When ordered InP0.5As0.5 (space group P-4m2) is calculated with rev-vdW-DF2, the frequency of the lowest Γ-point optical mode (negative values denote imaginary frequencies) is 54.79 cm-1.
We ran r2SCAN on Ni2CoTi (space group P4/mmm) (constrained to the TiNi2Pd lattice) and found that its elastic constant C12 is 82.84 GPa, its elastic constant C13 is 92.67 GPa, its elastic constant C33 is 222.0 GPa, its elastic constant C44 is 107.8 GPa, its largest atomic spin magnetic moment is 1.289 μ_B and its isotropic Poisson ratio (VRH) is 0.240.